First-principles data

When an O atom (bonded to 1 In, 2 Ga and 1 Zn; 3.75 Å from the defect) at an O vacancy holding two H (charge 0; as two H on metals; the missing O was bonded to 2 In and 2 Ga; nearest metals Ga at 1.8 Å, In at 2.1 Å, Ga at 2.4 Å, In at 2.5 Å and In at 3.6 Å) in InGaZnO4 (amorphous, quench rate = 270 K/ps) is calculated with HSE06 on r2SCAN geometries (remark: such values missed their lab check; a learned potential made the glass), the ¹⁷O quadrupole coupling C_Q (eQV_zz/h) is -2.72 MHz.